Calculated properties

Within r2SCAN, tetragonal Au2PdSr5 (space group I4/mcm) is found to have a colour CIELAB (L*) of 82, a colour CIELAB (a*) of -2, a colour CIELAB (b*) of 16 and a colour CIELAB (C*) of 16. tetragonal Ga3AuPd4Sr2 (space group P-4m2) was studied in r2SCAN, where its colour CIELAB (L*) equals 82, its colour CIELAB (a*) equals 1, its colour CIELAB (b*) equals 10 and its colour CIELAB (C*) equals 10.